{"formula": "NiAsP", "sg": "P2_13", "xc": "r²SCAN", "C_abs/V of a small sphere in water (400–700 nm) [μm²/μm³]": 6.8, "C_abs/V of a small sphere in water (700–1350 nm) [μm²/μm³]": 1.9}
{"formula": "Mg2Ga6Ge", "sg": "Immm", "xc": "r²SCAN", "maximum ρλ over the transport axes [×10⁻¹⁶ Ω m²]": 9.64}
{"formula": "PbScO2F", "sg": "P4mm", "xc": "r²SCAN", "ΔEf [eV/atom]": -2.92}
{"formula": "Ca3Ir3Ge8", "sg": "C2/m", "xc": "r²SCAN", "plasma frequency ωp [eV]": 2.55, "RMS Fermi velocity [×10⁵ m/s]": 4.02, "ρ0 × λ [×10⁻¹⁶ Ω m²]": 32.4, "minimum plasma energy ħω_p [eV]": 2.22, "maximum Drude plasma frequency [eV]": 2.89, "electrical resistivity times electron mean free path (ρ·λ) for transport along the best axis [×10⁻¹⁶ Ω m²]": 25.8}
{"formula": "Mg2GaPN4", "sg": "Pmn2_1", "xc": "GW (G0W0@r²SCAN)", "computed band gap [eV]": 4.62}
{"formula": "scandium monotelluride (ScTe)", "sg": "P-6m2", "xc": "r²SCAN+rVV10", "C_abs/V of a small sphere in water (400–700 nm) [μm²/μm³]": 11, "C_abs/V of a small sphere in water (700–1350 nm) [μm²/μm³]": 5.6}
{"formula": "Sc2TiAlN", "sg": "P4/mmm", "xc": "r²SCAN", "CIELAB lightness": 77, "CIELAB a*": 0.00, "yellowness (b*)": -4, "chroma C*": 4}
{"formula": "ZrSnTe", "sg": "P4/nmm", "xc": "r²SCAN", "B0 [GPa]": 88}
{"formula": "CsGeNbS5", "sg": "P-1", "xc": "r²SCAN+rVV10", "distance between the nearest germanium and sulfur atoms [Å]": 2.19, "distance between the nearest niobium and sulfur atoms [Å]": 2.29, "distance between the nearest cesium and sulfur atoms [Å]": 3.51}
{"formula": "Sr5AuZn2", "sg": "I4/mcm", "xc": "r²SCAN", "Fermi-level density of states g(EF) in the presence of SOC [per eV per atom]": 0.75}
{"formula": "HoPSe2S2", "sg": "P-1", "xc": "r²SCAN+rVV10", "remark": "4f levels left out", "distance to the convex hull [meV atom⁻¹]": 0.0, "calculated density [g/cc]": 4.70}
{"formula": "TaPtZn", "sg": "P-62m", "xc": "r²SCAN", "B0 [GPa]": 218}
{"formula": "Ba2V5O8(PO4)4", "sg": "Cm", "xc": "r²SCAN+U", "mh at 7° to [001] [m₀]": 1.8, "valence-band hole effective mass at an angle of 7° to the reciprocal axis a* [m₀]": 7.4}
{"formula": "LaSc4Mg5", "sg": "P4/mmm", "xc": "r²SCAN", "average Bader volume of La [Å³]": 32.3, "average Bader volume of Sc [Å³]": 18.8, "average Bader volume of Mg [Å³]": 28.2}
{"formula": "LaNiAgSn2", "sg": "P4/nmm", "xc": "r²SCAN", "Bader partial charge averaged over La sites [e]": 1.52, "Bader partial charge averaged over Ni sites [e]": -0.66, "Bader partial charge averaged over Ag sites [e]": -0.44, "Bader partial charge averaged over Sn sites [e]": -0.21}
{"formula": "Ca2AgZnF8", "sg": "P-1", "xc": "HSE", "computed band gap [eV]": 3.04}
{"formula": "As2TeI", "sg": "R-3m", "xc": "r²SCAN+rVV10", "ΔEf [eV/atom]": -0.03}
{"formula": "Rb2LiYCl6", "sg": "Fm-3m", "xc": "HSE", "computed minimum direct band gap [eV]": 6.35, "computed fundamental gap including spin–orbit effects [eV]": 6.31}
{"formula": "Ni9Zn2Sb", "sg": "P4/mmm", "xc": "r²SCAN", "Sb 5p electron count per atom (filled states)": 3.5, "Sb 5p-band center vs. EF (occupied states) [eV]": -5.36}
{"formula": "Y4NiSeS2", "sg": "P2/m", "xc": "r²SCAN", "ε2^inter(3 eV)": 8.2, "ε2^inter(5 eV)": 6.3}
{"formula": "Hf4IrSi", "sg": "P4/mcc", "xc": "r²SCAN", "PDOS(EF) of hafnium 5d orbitals per eV per atom of Hf": 1.29, "PDOS(EF) of iridium 5d orbitals per eV per atom of Ir": 0.49, "PDOS(EF) of silicon 3p orbitals per eV per atom of Si": 0.18}
{"formula": "Co(VO)2(PO4)2", "sg": "P21/c", "xc": "r²SCAN+U shifted to the HSE06 gap", "direct absorption onset at α = 1 μm⁻¹ [eV]": 3.46, "computed absorption onset relative to the band gap [eV]": 0.09, "direct absorption onset at α = 10 μm⁻¹ [eV]": 4.68, "absorption coefficient at 589 nm from direct transitions [per μm]": 0.00, "ideal solar cell efficiency for a 0.5 μm thick absorber with direct absorption only [%]": 1.3}
{"formula": "vanadium(IV) carbonate (V(CO3)2)", "sg": "P2_1/c", "xc": "r²SCAN+U", "net magnetic moment μ [μB per atom]": 0.11}
{"formula": "Li6Au5Zn", "sg": "C2/m", "xc": "r²SCAN", "unscreened Drude plasma energy [eV]": 6.84, "minimum Drude plasma frequency over polarization directions [eV]": 6.08, "first (lowest) plasmon energy [eV]": 7.67, "plasmonic FOM (−Re ε/Im ε) at 633 nm": 2.1, "αs (opaque sample) [%]": 18, "visible light transmittance of a 10 nm film [%]": 36}